Computed values

r2SCAN+U predicts that K4Ac3PuO8 (R-3m) has an E_hull of 15 meV per atom and a mass density of 6.44 g/cm³.
r2SCAN+U gives CaCrTi(PO4)3 (R3c) a phosphorus electric field gradient (Vzz) of -1.65 ×10²¹ V/m² and a P-site field-gradient asymmetry parameter of 0.99.
r2SCAN predicts that Li6B4O9 (P21/c) has a B 2p orbital occupancy per atom of 1.1, a boron 2p band centre (filled states only, valence band top at zero) of -4.63 eV, an O 2p orbital occupancy per atom of 5.1 and an oxygen 2p band centre (filled states only, valence band top at zero) of -2.66 eV.
r2SCAN+rVV10 predicts that MgZrBi2 (P4/mmm) has an E_f of -0.26 eV/atom.
r2SCAN predicts that Li4RaN2 (I41/amd) has a shortest Li–N distance of 1.94 Å and a shortest Ra–N distance of 2.86 Å.
r2SCAN gives TlFePuO6 (P-31c) an E_hull of 124 meV per atom, an atomization energy per atom of 4.77 eV/atom, a mass density of 8.55 g/cm³ and a formation energy with SOC of -1.799 eV/atom.
HSE06 gives Li4MnSi2O7 (Cc) a calculated direct gap Eg^dir of 5.15 eV.
r2SCAN+U gives RbNi2F6 (Fd-3m) an ε1 at 633 nm of 1.2 and an imaginary dielectric function ε2(633 nm) of 0.33.
r2SCAN predicts that KBa4Ti5O14F (P4/mmm) has an effective mass of holes in the a–b plane of 1.1 mₑ.
r2SCAN shifted to the HSE06 gap + SOC gives Bi2SeS2 (Immm) a static refractive index n(0) of 4.43, an optical dielectric constant of 19.6, a refractive index at 589 nm of 4.89, an optical anisotropy Δn in the long-wavelength limit of 0.533, a Δn(589 nm) of 1.459 and a direct absorption edge (α = 1 μm⁻¹) of 0.59 eV.
r2SCAN predicts that Sc4Pt2Ag (R-3m) has a volume of 20.0 Å3/atom.
r2SCAN+rVV10 gives Rb2K2HgAs2 (R-3m) an energy separation between the two highest valence bands of 0.20 eV.
r2SCAN+rVV10 gives KHg2SnBr8 (P-1) an effective hole mass for density of states calculations of 8.0 mₑ, an effective density of states in the valence band at 300 K of 5.7e+20 cm^-3 and an E(VB) − E(VB−1) in the spin channel of the valence-band maximum of 1.45 eV.
r2SCAN predicts that Cu4GeP8 (I41/a) has an effective mass of conduction electrons within the a–b plane of 0.43 mₑ and an electron effective mass along the c axis of 0.30 mₑ.
r2SCAN predicts that Ti4AuC3 (P63/mmc) has a ħω_p (intraband, unscreened) of 3.08 eV, a ħω of the lowest plasmon of 11.84 eV, a −Re(ε)/Im(ε) at a wavelength of 633 nm of 0.05, a total solar absorptance of an opaque surface of 45 %, a visible light transmission (VLT) through a 10 nm film of 31 % and a width of the photon-energy range with hyperbolic dispersion of 0.00 eV.
r2SCAN predicts that YRh3Si7 (R-3c) has a 11 component of the elastic stiffness tensor in Voigt notation of 311 GPa, a 12 component of the elastic stiffness tensor in Voigt notation of 95.6 GPa, a 13 component of the elastic stiffness tensor in Voigt notation of 95.7 GPa, a 33 component of the elastic stiffness tensor in Voigt notation of 305 GPa, a 44 component of the elastic stiffness tensor in Voigt notation of 117 GPa and a 14 component of the elastic stiffness tensor in Voigt notation of -6.1 GPa.
r2SCAN predicts that Mg3Ti2VN6 (P-1) has an average net Bader charge per Mg atom of 1.72 e, an average net Bader charge per Ti atom of 2.05 e, an average net Bader charge per V atom of 1.88 e and an average net Bader charge per N atom of -1.86 e.
r2SCAN predicts that TiNbNiAu (P4mm) has a 11 component of the elastic stiffness tensor in Voigt notation of 248 GPa, a 12 component of the elastic stiffness tensor in Voigt notation of 154 GPa, a 13 component of the elastic stiffness tensor in Voigt notation of 139 GPa, a 33 component of the elastic stiffness tensor in Voigt notation of 257 GPa, a 44 component of the elastic stiffness tensor in Voigt notation of 95.0 GPa and a 66 component of the elastic stiffness tensor in Voigt notation of 92.3 GPa.
r2SCAN predicts that NbFeCo (Imma) has an E_f of -0.05 eV/atom.
r2SCAN predicts that Y2Pt3ZnSi4 (P-4m2) has a mean Bader atomic volume of yttrium of 14.9 Å^3, a mean Bader atomic volume of platinum of 25.1 Å^3, a mean Bader atomic volume of zinc of 13.7 Å^3 and a mean Bader atomic volume of silicon of 13.0 Å^3.
r2SCAN+rVV10 gives InMoS2 (P63/mmc) a reflectivity for light of wavelength 450 nm of 38 %, a reflectivity for light of wavelength 550 nm of 36 %, a reflectivity for light of wavelength 633 nm of 32 % and a reflectivity for light of wavelength 650 nm of 30 %.
r2SCAN predicts that AuSn4Sb (Cmcm) has an unscreened plasma frequency of 6.13 eV, a vF,rms of 9.57 ×10⁵ m/s, a bulk resistivity × electron mean free path of 13.1 ×10⁻¹⁶ Ω m², a minimum plasma frequency of 4.38 eV, a largest principal value of ωp of 7.28 eV and a ρλ along the most favorable axis of 9.63 ×10⁻¹⁶ Ω m².
r2SCAN+rVV10 shifted to the HSE06 gap predicts that Pr3OsI3 (P21/m) has a static refractive index n(0) of 4.52, an optical dielectric constant of 20.5, a refractive index at 589 nm of 3.16, an optical anisotropy Δn in the long-wavelength limit of 2.416, a Δn(589 nm) of 1.015 and a direct absorption edge (α = 1 μm⁻¹) of 0.45 eV.
r2SCAN+rVV10 predicts that Fr6I5Cl (C2/m) has an E_f of -1.77 eV/atom.